{"formula": "AlIn₃ScTe₆Y", "sg": "C2", "xc": "r²SCAN", "mean separation ⟨d⟩ between scandium and its 6 closest neighbors [Å]": 2.970, "mean separation ⟨d⟩ between aluminum and its 6 closest neighbors [Å]": 2.866}
{"formula": "BiSb₂ScSe₃Te₃", "sg": "Pm", "xc": "r2SCAN+D3(BJ)", "mean separation ⟨d⟩ between scandium and its 6 closest neighbors [Å]": 2.811, "mean separation ⟨d⟩ between bismuth and its 6 closest neighbors [Å]": 3.001}
{"formula": "Y3Sc2AlIn2N8", "sg": "P2/m", "xc": "PBEsol", "mean separation ⟨d⟩ between scandium and its 6 closest neighbors [Å]": 2.319, "mean separation ⟨d⟩ between aluminum and its 6 closest neighbors [Å]": 2.229}
{"formula": "BiGeSc₃Te₂Y", "sg": "Pm", "xc": "r²SCAN", "mean separation ⟨d⟩ between scandium and its 6 closest neighbors [Å]": 2.952, "mean separation ⟨d⟩ between yttrium and its 6 closest neighbors [Å]": 3.025}
{"formula": "Ca₂InO₈Sc₃", "sg": "Cm", "xc": "HSE06", "mean separation ⟨d⟩ between scandium and its 6 closest neighbors [Å]": 2.135, "mean separation ⟨d⟩ between indium and its 6 closest neighbors [Å]": 2.192}
{"formula": "As₃P₂SbSc₆", "sg": "C2/m", "xc": "r²SCAN", "mean separation ⟨d⟩ between scandium and its 6 closest neighbors [Å]": 2.749}